Crystal & Space group & Case & Theory & Remark & Result \\
\hline
a-In-Zn-O (cation ratio In:Zn = 1:2) & - & O atom (bonded to 1 In and 3 Zn; 2.95 Å from the defect) at an O vacancy holding one H (charge +1; as H on metal; the missing O was bonded to 2 In and 1 Zn; nearest metals Zn at 1.8 Å, In at 2.0 Å, In at 2.3 Å, In at 3.2 Å and Zn at 3.5 Å) & DFT-r2SCAN & such values missed their lab check; a learned potential made the glass & ¹⁷O NMR quadrupolar coupling parameter C_Q 2.75 MHz; quadrupolar asymmetry 0.83 \\
α-Ga2O3 (R-3c) doped with Ge on 3.12% of the Ga sites (1.3×10²¹ cm⁻³) & - & periodic neutral impurities, r2SCAN lattice of the undoped host, spin-orbit coupling neglected & TASK on r2SCAN geometries & the same calculation in HSE06 missed its lab check & conductivity effective mass along c (pristine host, rigid-band model, same electron density) 0.465 m0; m*_opt ⊥ c (undoped host, rigid bands, same n) 0.438 m0 \\
bare (0001) β-Si3N4 & - & C atom (in C2H5Ga; bonded to 2 H, C and Ga) of reacted GaEt3 (split into C2H5Ga (on N) and 2 × C2H5 (on Si)), θ = 0.67 nm⁻² & HSE06 ΔSCF on r2SCAN+rVV10 geometries & not checked against measurements; the surface is metastable, as it has a lower form; other products may be lower & ΔEB(C 1s) vs. C bonded to 2 H, C and Ga in the free GaEt3 molecule 0.02 eV \\
ordered AlSb0.75As0.25 & P-43m, #215 & substitutional Sn on the Sb site (Sn_Sb), ordered phase of the alloy & DFT-HSE06 & a charge may not be stable; not checked against measurements & highest stable charge state 1 e \\
ferroelectric Pca2_1 Hf0.5Zr0.5O2(001) film sandwiched between W(110) electrodes under short-circuit conditions & - & sharp-interface monodomain model, 8 cation planes, ordered alloy supercell, W (bcc, Im-3m) strained to the film's in-plane cell, cubic fluorite reference for P & r2SCAN+rVV10 & this method missed its lab check; includes any change in the interface's bonding & change in electron barrier height on polarisation reversal (pointing away from the electrode minus towards it) -0.48 eV; effective screening length -0.035 Å \\
interstitial H near the interface of amorphous SiO2 on β-Ga2O3(-201) & - & 5.2 Å into the β-Ga2O3 from interface 2, bonded to 1 O at charge +1, bonded to 2 Ga at charge -1, Fermi level at the VBM of β-Ga2O3, against H2 molecules & HISS & one site in one model; its depth differs with its charge; not checked against measurements & defect formation energy E_f for q = +1 -3.49 eV \\
Pca2₁ Hf0.5Zr0.5O2 with Y on 6.25% and Ta on 6.25% of the cation sites & - & ε = 0% (biaxial), (001) film, Hf14Zr14Y2Ta2O64 SQS supercell, uniform P reversal along the tetragonal-mediated path & DFT-PBEsol & not checked against measurements & barrier height for polarization switching 53.7 meV per formula unit; ΔE(reversed − initial), same dopant site occupancy -4.0 meV per formula unit; half the switched polarization along c 53.5 μC cm⁻² \\
hexagonal lanthanum oxide & - & vacancy–Ge complex (V_La–Ge_La), charge -1, spin 1/2, about C1 symmetry, nucleus: Ge with 4 O at 1.76 to 1.79 Å, part of the defect, 3.37 Å from the atom with the most spin & r2SCAN on HSE06 geometries & this charge is never the stable one; the isotropic part lacks core polarization & a_iso(⁷³Ge) 3.07 MHz; ⁷³Ge axial hyperfine parameter b (defined by A∥ = a + 2b) -0.11 MHz \\
bare TiN(100) & - & ordered monolayer of the alcohol C4H10O (R-OH → RO* + ½ H2, R = butyl) & optB88-vdW on rev-vdW-DF2 geometries & not checked against measurements; a small difference, which magnifies errors & differential reaction energy per molecule from 3.20 to 3.74 molecules/nm² (negative = favorable) -1.6 eV; differential reaction energy per molecule from 3.74 to 4.48 molecules/nm² (negative = favorable) -1.7 eV \\
polar orthorhombic (Pca21) Hf0.5Zr0.5O2 with uncompensated vacancies on 1.56% of the O sites & - & (111) film at 0% biaxial strain, one quasi-random Hf16Zr16O63 cell, uniform polarization reversal with the polar and spacer layers swapping roles & DFT-PBEsol & not checked against measurements & barrier height for polarization switching 58.9 meV per formula unit; ΔE(reversed − initial), same dopant site occupancy 7.8 meV per formula unit; half the switched polarization along c 54.8 μC cm⁻² \\
hydrogen-covered AlN(0001) & - & reaction InCH3(g) + H* → InH(CH3)* (insertion in a surface bond) at a surface Al atom, H on 3 of every 4 surface atoms, 1.00 nm² slab cell & rev-vdW-DF2//r2SCAN+rVV10 & not checked against measurements; a lower path may exist; other bonds change too & Ea,rev 1.57 eV \\
MgO (magnesium oxide) & - & substitutional Au on the Mg site (Au_Mg), net spin moment: 2 μB for charge +1, 1 μB for charge 0 & DD-r2SCAN & the spin is unsure; such values missed their lab check & vertical photoluminescence energy for electron capture at charge +1 3.74 eV; vertical photoionisation energy for electron release from charge state 0 6.55 eV; vertical emission energy for radiative hole capture at charge state 0 2.07 eV; vertical absorption energy for exciting a valence band electron to the defect at charge +1 4.89 eV \\
the gas-phase ligand exchange RuCl4 + Si2H6 → RuHCl3 + SiH3SiH2Cl & - & - & CCSD(T)//ωB97X-D3(BJ) & not checked against measurements; a ground state's spin is unsure & ΔH_rxn at 298 K -75.4 kJ/mol \\
α-quartz silica & - & K–Zr complex (K_i–Zr_Si), charge 0, spin 1/2, about C1 symmetry, nucleus: Zr with 4 O at 1.98 to 2.03 Å, part of the defect and with the most spin & DFT-HSE06 & hardly checked against measurements for such a metal; this charge is never the stable one; the orbital term is left out, and may be large; the isotropic part lacks core polarization & axial hyperfine parameter b of ⁹¹Zr (defined by A∥ = a + 2b) -6.70 MHz \\
3C-SiC & F-43m & Zn on Si's site, 3C polytype, charge +1, spin 3/2, about Td symmetry, nucleus: Si with 4 C at 1.88 to 1.89 Å, 3.59 Å from the atom with the most spin, mean of 6 alike & r2SCAN on HSE06 geometries & the isotropic part lacks core polarization & isotropic ²⁹Si hyperfine parameter A_iso 0.78 MHz; ²⁹Si anisotropic HFCC A_aniso (A∥ = A_iso + 2A_aniso) -0.10 MHz \\
a-In–Ga–Zn–O with cation ratio In:Ga:Zn = 1:1:2 & - & O atom (bonded to 2 In and 1 Zn; to 2 In and 2 Zn without the defect; 2.23 Å from the defect) at an O vacancy (charge +2; the missing O was bonded to 2 In and 1 Ga; nearest metals In at 2.3 Å, In at 2.3 Å, Ga at 3.2 Å, Ga at 3.3 Å and Ga at 3.3 Å) & LAK on r2SCAN geometries & such values missed their lab check; a learned potential made the glass; includes a lasting rearrangement of the glass & ¹⁷O NMR quadrupolar coupling parameter C_Q 5.86 MHz \\